Simulation summary

| formula | space group | experimental value | theory | computed widest gap near the Fermi level [eV] | computed gap between filled and empty levels [eV] |
|---|---|---|---|---|---|
| orthorhombic Pb₃O₄ | Pbam | Pb3O4 (red lead, P42/mbc): band gap = 2.14 eV | DFT-HSE06 | 1.880 | 1.880 |